Computed values

Compound & Space group & Case & Method & Remark & Result & expt. \\
\hline
tetragonal copper tin antimonide (CuSnSb$_2$) & I-42d, #122 & (110) surface plane, slab thickness = 4.3 Å & DFT-r2SCAN & - & vacuum work function 4.67 eV & - \\
rhombohedral CdIn$_4$As$_4$Se & R3m, #160 & (11-20) surface plane, slab thickness = 6.5 Å & DFT-HSE06 & - & calculated bandgap 1.17 eV & - \\
rhombohedral Mg$_2$Zn$_5$STe$_6$ & R3m, #160 & neutral antisite S on the Te sublattice (S$_{\mathrm{Te}}$) (site 1 of 6), 42-atom supercell, referenced to the pure elements & DFT-r2SCAN & - & formation enthalpy -1.20 eV & - \\
monoclinic Ag$_2$HgSiS$_3$Se & Cm, #8 & Si-site Fe (Fe$_{\mathrm{Si}}$), 1 out of 4 & DFT-r2SCAN & - & length of lattice vector a 8.051 Å; b 7.916 Å; lattice constant c 7.066 Å; average nearest-neighbor distance at the 4-coordinate dopant site 2.273 Å; relative change in mean atomic volume 0.404 % & - \\
cubic nickel indium nitride (Ni$_6$In$_2$N) & Fm-3m, #225 & (111) surface plane, slab thickness = 4.3 Å & DFT-HSE06 & - & calculated bandgap 0.00 eV & - \\
cubic Zr-Cd compound ZrCd$_3$ & Pm-3m, #221 & (111) surface plane, slab thickness = 15.0 Å & HSE03 & - & vacuum work function 3.85 eV & - \\
trigonal Mg-Pd-Ag compound Mg$_7$Pd$_2$Ag & P3m1, #156 & - & DFT-HSE06 & - & calculated bandgap 0.00 eV & - \\
CsCl-type VTc & - & (110) surface plane, slab thickness = 6.3 Å & DFT-PBEsol & - & near-Fermi-level density of states (DOS, window half-width ≈ 0.2 eV) 0.942 states/eV per atom & - \\
ZrTiVSe6 & Cm & - & PBEsol+SOC & - & net spin moment 0.13 μB per atom & - \\
orthorhombic Mg-Au-Cu compound Mg$_2$Au$_3$Cu & Cmmm, #65 & (010) surface plane, slab thickness = 6.7 Å & DFT-r2SCAN & - & vacuum work function 4.30 eV & - \\
zinc telluride & - & (110) surface plane, slab thickness = 8.6 Å & HSE06@PBE & - & E$_{vac}$ − E$_{CBM}$ 3.04 eV & ZnTe (F-43m): electron affinity = 3.5 eV (approximate value) \\
orthorhombic La-Pt-Zn compound La$_4$Pt$_3$Zn & Pmm2, #25 & neutral vacant Pt site (Va$_{\mathrm{Pt}}$) (site 3 of 3), 32-atom supercell & DFT-PBEsol & - & near-Fermi-level density of states (DOS, window half-width ≈ 0.4 eV) 0.861 states/eV per atom & - \\
Rb2InBiI6 & R3 & - & DFT-PBEsol & - & bulk modulus B 13 GPa & - \\
hexagonal cesium tin antimonide (CsSnSb) & P6$_3$mc, #186 & (11-20) surface plane, slab thickness = 4.5 Å & HSE12s & - & E$_{vac}$ − E$_{CBM}$ 1.90 eV & - \\
triclinic Mo-Fe-Co compound MoFe$_2$Co$_2$ & P-1, #2 & - & DFT-PBEsol & doubtful: the cell and its end members may not have kept one structure & enthalpy of mixing ΔH$_{mix}$ from the I4/m end members MoFe$_4$ and MoCo$_4$ 59.71 meV/atom & - \\
tetragonal barium lanthanum oxide (BaLaO) & P4/nmm, #129 & neutral antisite La on the Ba sublattice (La$_{\mathrm{Ba}}$), 24-atom supercell, referenced to the pure elements & SevenNet-0 (machine-learned potential) & - & formation enthalpy 0.55 eV & - \\
tetragonal Y-Pt-Zn-Al compound YPtZnAl$_2$ & I4mm, #107 & neutral antisite Al on the Pt sublattice (Al$_{\mathrm{Pt}}$), 25-atom supercell & DFT-r2SCAN & - & near-Fermi-level density of states (DOS, window half-width ≈ 0.4 eV) 0.397 states/eV per atom & - \\
BaVS2O8 & R-3 & W substituting for V, 1 in 4 & DFT-r2SCAN & - & net magnetic moment of the simulation cell (spin only) 11 μ_B; maximum site-projected spin moment 2.460 μ_B & - \\
B20 CoSi & P213 & Au substituting for Si, 1 in 16 & DFT-PBEsol & doubtful & substitution energy 3.25 eV & - \\
monoclinic zirconium titanium telluride (ZrTiTe$_4$) & P2/m, #10 & Zr-site Bi (Bi$_{\mathrm{Zr}}$), 1 out of 4 & DFT-HSE06 & doubtful: it includes the strain energy of another functional's geometry & substitution energy 3.12 eV & - \\
hexagonal Mg-Pd-Al compound Mg$_2$PdAl & P6$_3$/mmc, #194 & (0001) surface plane, slab thickness = 4.3 Å & DFT-r2SCAN & - & E$_{surf}$ 0.87 J/m² & - \\
tetragonal Pt-Pd-Cu compound PtPd$_2$Cu$_9$ & P4/mmm, #123 & neutral vacant Cu site (Va$_{\mathrm{Cu}}$) (site 4 of 4), 48-atom supercell & DFT-HSE06 & - & near-Fermi-level density of states (DOS, window half-width ≈ 0.4 eV) 0.244 states/eV per atom & - \\
orthorhombic Cu-Zn-Ga compound Cu$_7$Zn$_2$Ga$_2$ & Imm2, #44 & (010) surface plane, slab thickness = 5.4 Å & DFT-PBEsol & - & E$_{surf}$ 1.44 J/m² & - \\
Nb3In & Pm-3n & - & vdW-DF3-opt2 & - & near-Fermi-level density of states (DOS, window half-width ≈ 0.4 eV) 1.338 states/eV per atom & - \\
Hf2ZrSn2S10 & Cm & sheet, 1 layer & rVV10 & - & m$_h$* (harmonic average over directions) 0.387 m0 & - \\
orthorhombic lanthanum platinum telluride (La$_7$Pt$_2$Te$_2$) & Imm2, #44 & La-site K (K$_{\mathrm{La}}$) (3-fold site), 1 out of 21 & DFT-HSE06 & - & near-Fermi-level density of states (DOS, window half-width ≈ 0.4 eV) 0.777 states/eV per atom & - \\
Cs2CoS2F & P-3m1 & neutral F interstitial, 24-atom cell, from the pure elements & DFT-PBEsol & - & formation enthalpy -2.24 eV & - \\
trigonal lanthanum indium nitride (La$_9$In$_3$N$_2$) & P-3m1, #164 & N-site S (S$_{\mathrm{N}}$), 1 out of 4 & r²SCAN+D4 & - & near-Fermi-level density of states (DOS, window half-width ≈ 0.4 eV) 0.819 states/eV per atom & - \\
orthorhombic BaSrB$_2$F$_{10}$ & Imm2, #44 & - & DFT-HSE06 & - & E$_{form}$ -3.49 eV atom⁻¹ & - \\
rhombohedral MgSc$_2$GeO$_6$ & R3, #146 & Ge-site Sb (Sb$_{\mathrm{Ge}}$), 25% Sb-doped & rev-vdW-DF2 & - & net magnetic moment of the simulation cell (spin only) 0.999 μ_B; maximum site-projected spin moment 0.251 μ_B & - \\
tetragonal Ta-Rh-Al compound TaRh$_2$Al & P4/mmm, #123 & (110) surface plane, slab thickness = 4.1 Å & r²SCAN+SOC & - & vacuum work function 4.52 eV & - \\
orthorhombic In$_3$GaP$_3$Sb & Amm2, #38 & - & SevenNet-0 (machine-learned potential) & - & shear modulus (VRH average) 21.45 GPa; Hill-averaged Young's modulus 56.38 GPa; ν$_H$ 0.314; Vickers hardness (empirical model) 3.240 GPa; longitudinal wave velocity of the polycrystalline aggregate 4.063 km/s; transverse wave speed c$_T$ in a polycrystalline solid 2.116 km/s & - \\